Computed values

Crystal; Space group; Case; Theory; Remark; Result
Zr2TiAl3; P63/mmc; neutral Zr-on-Al antisite, 36-atom cell; HSE06 hybrid DFT; doubtful: the average over energy may be far from the value at the Fermi level itself, and can even change the other way; density of electronic states g(E) within roughly 0.4 eV on either side of the Fermi level 0.617 states/eV per atom
Hf₂CSe; R3m, #160; Sn-for-Hf substitution (SnHf) (site 1 of 2), 1 in 14; r2SCAN+SOC; -; density of electronic states g(E) within roughly 0.4 eV on either side of the Fermi level 0.207 states/eV per atom
Ti6ZnBi; P-6m2; Sb substituting for Bi, 1 in 6; DFT (PBEsol); doubtful: the average over energy may be far from the value at the Fermi level itself, and can even change the other way; density of electronic states g(E) within roughly 0.4 eV on either side of the Fermi level 1.195 states/eV per atom
Sc2RhPd; P4/mmm; (110) surface, 11.3 Å film; HSE06 hybrid DFT; doubtful: it includes the strain energy of another functional's geometry; γ_surf 1.43 J/m2
W₂TiMoSi₄; Pmm2, #25; neutral Ti-site vacancy (VTi) (next to 6 Si, 2 Ti and 4 W), 32-atom cell; HISS; -; density of electronic states g(E) within roughly 0.4 eV on either side of the Fermi level 0.251 states/eV per atom
(100)-oriented CaAg₂SnS₄ surface; I4̄2m, #121; 9.2 Å film; r2SCAN meta-GGA; -; calculated smallest direct gap 1.970 eV
TiNbMnRu; -; (110) film, about 9 Å thick; HSE06 hybrid DFT; -; electron work function 4.62 eV
Be₁₇Ta₂; R3̄m, #166; neutral antisite Be on the Ta sublattice (BeTa), 38-atom cell, Ta-rich; PET-MAD-S 1.6 (machine-learned potential); -; defect formation energy 3.33 eV
(100)-oriented LuBiO₃ surface; Pnma, #62; 9.1 Å film; r2SCAN+D3(BJ); -; E_vac − E_CBM 3.16 eV
CdAt₂; R3̄m, #166; freestanding sheet, 4 layers; HSE06+D3; -; cleaving energy 0.16 J/m2
β-Mn-type Mo₃Al₂C; -; Si-for-Al substitution (SiAl), 1 in 8; DFT-LDA; doubtful: it includes the strain energy of another functional's geometry; energy of substitution -0.06 eV
HfRh₃Ge₂; P6₃/mmc, #194; neutral native Rh interstitial (Rhᵢ), 36-atom cell; HSE06 hybrid DFT; -; density of electronic states g(E) within roughly 0.4 eV on either side of the Fermi level 0.261 states/eV per atom